Calculations on SrGeP2 [I-42d] with r²SCAN yield a mh* (harmonic average over directions) of 0.356 mₑ. Calculations on TaSrP2O8 [C2/m, no. 12] ((001)-plane biaxial strain: +2%, cell clamped out of plane) with LDA yield a theoretical energy gap of 0.00 eV. Calculations on 3R-WS2 [R3m] (+3.6% uniaxial strain along [11-20]) with rev-vdW-DF2 yield a mean transverse strain ε_trans of -0.842 %. Calculations on Al2RuTi [F-43m, no. 216] (at a pressure of 8 GPa) with r²SCAN yield a frequency of the lowest Γ-point optical mode (negative values denote imaginary frequencies) of 216.2 1/cm, a direction-averaged lattice contribution to the thermal conductivity at 300 K of 20.64 W/(m·K) and an isotropic average of the lattice thermal conductivity tensor at 300 K in the absence of isotopic disorder of 21.52 W/(m·K). With r²SCAN, we obtain for ScTe [P6_3/mmc, no. 194] (at a pressure of 1.5 GPa) (remark: without LO-TO splitting) a highest optical phonon frequency at Γ of 228 1/cm. Calculations on MgBa3O [Pm-3m, no. 221] with LDA yield a volume of 32.1 A^3/atom. Calculations on Bi2HgF8 [C2/m, no. 12] with GGA-PBEsol yield a frequency of the lowest Γ-point optical mode (negative values denote imaginary frequencies) of 54.91 1/cm. Calculations on Ca2SnF8 [C2/m] (+0.75% shear strain between [010] and [001]) with GGA-PBEsol yield an energy difference ΔE with respect to the unstrained lattice of 0.037 meV per atom and a shearing stress of 0.115 GPa.